Simulation summary

At the DFT-r2SCAN level, tetragonal CaSr₄O₅ (space group I4/m, #87) shows a vibrational frequency with the highest IR intensity of 210 cm^-1, an absolute infrared intensity of the most intense band of 3100 km/mol, a total IR intensity of 6438 km/mol and a highest infrared-active longitudinal optical mode frequency of 493 cm^-1.
At the r2SCAN+U and HSE06 level, tetragonal VTaSr₂O₆ (space group I4/m, #87) shows a vibrational frequency with the highest IR intensity of 572 cm^-1, an absolute infrared intensity of the most intense band of 3280 km/mol, a total IR intensity of 12606 km/mol and a highest infrared-active longitudinal optical mode frequency of 779 cm^-1.
At the r2SCAN+U and HSE06 level, monoclinic Au₂MnF₈ (space group P2₁/c, #14) shows a vibrational frequency with the highest IR intensity of 555 cm^-1, an absolute infrared intensity of the most intense band of 833 km/mol, a total IR intensity of 2136 km/mol and a highest infrared-active longitudinal optical mode frequency of 638 cm^-1.
According to DFT-r2SCAN, rhombohedral CaSrNF (space group R3m, #160) has a vibrational frequency with the highest IR intensity of 322 cm^-1, an absolute infrared intensity of the most intense band of 1909 km/mol, a total IR intensity of 2694 km/mol and a highest infrared-active longitudinal optical mode frequency of 542 cm^-1.
According to DFT-r2SCAN, double perovskite neodymium magnesium titanate has a vibrational frequency with the highest IR intensity of 362 cm^-1, an absolute infrared intensity of the most intense band of 1297 km/mol, a total IR intensity of 10755 km/mol and a highest infrared-active longitudinal optical mode frequency of 685 cm^-1.
According to DFT-r2SCAN, pyrite-type GeN₂ (space group Pa3̄, #205) has a vibrational frequency with the highest IR intensity of 450 cm^-1, an absolute infrared intensity of the most intense band of 2384 km/mol, a total IR intensity of 2457 km/mol and a highest infrared-active longitudinal optical mode frequency of 680 cm^-1.
At the DFT-r2SCAN level, ReO3-type scandium trifluoride shows a vibrational frequency with the highest IR intensity of 468 cm^-1, an absolute infrared intensity of the most intense band of 1633 km/mol, a total IR intensity of 2148 km/mol and a highest infrared-active longitudinal optical mode frequency of 672 cm^-1.
According to DFT-r2SCAN, monoclinic Al₇ScN₈ (space group Cm, #8) has a vibrational frequency with the highest IR intensity of 655 cm^-1, an absolute infrared intensity of the most intense band of 3636 km/mol, a total IR intensity of 17691 km/mol and a highest infrared-active longitudinal optical mode frequency of 894 cm^-1.
According to r2SCAN+rVV10 and r2SCAN, orthorhombic rubidium triiodide (space group Pnma, #62) has a vibrational frequency with the highest IR intensity of 155 cm^-1, an absolute infrared intensity of the most intense band of 52.3 km/mol, a total IR intensity of 244 km/mol and a highest infrared-active longitudinal optical mode frequency of 165 cm^-1.
According to DFT-r2SCAN, trigonal potassium pentavanadate (space group P31m, #157) has a vibrational frequency with the highest IR intensity of 662 cm^-1, an absolute infrared intensity of the most intense band of 8888 km/mol, a total IR intensity of 31020 km/mol and a highest infrared-active longitudinal optical mode frequency of 1056 cm^-1.
According to r2SCAN+U and HSE06, cubic potassium hexafluoromanganate has a vibrational frequency with the highest IR intensity of 632 cm^-1, an absolute infrared intensity of the most intense band of 1255 km/mol, a total IR intensity of 1663 km/mol and a highest infrared-active longitudinal optical mode frequency of 691 cm^-1.
At the DFT-r2SCAN level, trigonal Ga₃Ca₃SbSi₂O₁₄ (space group P321, #150) shows a vibrational frequency with the highest IR intensity of 878 cm^-1, an absolute infrared intensity of the most intense band of 2162 km/mol, a total IR intensity of 14475 km/mol and a highest infrared-active longitudinal optical mode frequency of 1037 cm^-1.
At the DFT-r2SCAN level, tetragonal Be₂TeS (space group I4̄2d, #122) shows a vibrational frequency with the highest IR intensity of 506 cm^-1, an absolute infrared intensity of the most intense band of 1372 km/mol, a total IR intensity of 2054 km/mol and a highest infrared-active longitudinal optical mode frequency of 578 cm^-1.
At the DFT-r2SCAN level, tetragonal SnBeAg₂S₄ (space group I4̄, #82) shows a vibrational frequency with the highest IR intensity of 504 cm^-1, an absolute infrared intensity of the most intense band of 1173 km/mol, a total IR intensity of 2809 km/mol and a highest infrared-active longitudinal optical mode frequency of 532 cm^-1.
At the r2SCAN+rVV10 and r2SCAN level, monoclinic In₂SiTe₆ (space group C2/c, #15) shows a vibrational frequency with the highest IR intensity of 354 cm^-1, an absolute infrared intensity of the most intense band of 366 km/mol, a total IR intensity of 1691 km/mol and a highest infrared-active longitudinal optical mode frequency of 375 cm^-1.
At the DFT-r2SCAN level, triclinic ZrCaGeO₅ (space group P1̄, #2) shows a vibrational frequency with the highest IR intensity of 728 cm^-1, an absolute infrared intensity of the most intense band of 914 km/mol, a total IR intensity of 7683 km/mol and a highest infrared-active longitudinal optical mode frequency of 850 cm^-1.
At the DFT-r2SCAN level, perovskite strontium hafnium sulfide (space group Pnma, #62) shows a vibrational frequency with the highest IR intensity of 159 cm^-1, an absolute infrared intensity of the most intense band of 1033 km/mol, a total IR intensity of 2599 km/mol and a highest infrared-active longitudinal optical mode frequency of 366 cm^-1.
At the DFT-r2SCAN level, γ-orthorhombic boron shows a vibrational frequency with the highest IR intensity of 309 cm^-1, an absolute infrared intensity of the most intense band of 69.3 km/mol, a total IR intensity of 166 km/mol and a highest infrared-active longitudinal optical mode frequency of 1103 cm^-1.
At the DFT-r2SCAN level, corundum-type indium sesquioxide shows a vibrational frequency with the highest IR intensity of 425 cm^-1, an absolute infrared intensity of the most intense band of 1543 km/mol, a total IR intensity of 3400 km/mol and a highest infrared-active longitudinal optical mode frequency of 602 cm^-1.
According to DFT-r2SCAN, tetragonal HfBa₂O₂S₂ (space group I4/mmm, #139) has a vibrational frequency with the highest IR intensity of 143 cm^-1, an absolute infrared intensity of the most intense band of 2571 km/mol, a total IR intensity of 5894 km/mol and a highest infrared-active longitudinal optical mode frequency of 453 cm^-1.
At the DFT-r2SCAN level, orthorhombic Sc₃BO₆ (space group Cmc2₁, #36) shows a vibrational frequency with the highest IR intensity of 855 cm^-1, an absolute infrared intensity of the most intense band of 1125 km/mol, a total IR intensity of 10654 km/mol and a highest infrared-active longitudinal optical mode frequency of 982 cm^-1.
According to r2SCAN+U and PBEsol+U, monoclinic cerium(III) vanadium(III) oxide (space group P2₁/c, #14) has a vibrational frequency with the highest IR intensity of 546 cm^-1, an absolute infrared intensity of the most intense band of 569 km/mol, a total IR intensity of 5306 km/mol and a highest infrared-active longitudinal optical mode frequency of 649 cm^-1.
At the DFT-r2SCAN level, SrZnPF (space group P4/nmm) shows a vibrational frequency with the highest IR intensity of 206 cm^-1, an absolute infrared intensity of the most intense band of 939 km/mol, a total IR intensity of 1648 km/mol and a highest infrared-active longitudinal optical mode frequency of 387 cm^-1.
At the DFT-r2SCAN level, double perovskite BiNaCs₂F₆ shows a vibrational frequency with the highest IR intensity of 290 cm^-1, an absolute infrared intensity of the most intense band of 1479 km/mol, a total IR intensity of 2163 km/mol and a highest infrared-active longitudinal optical mode frequency of 389 cm^-1.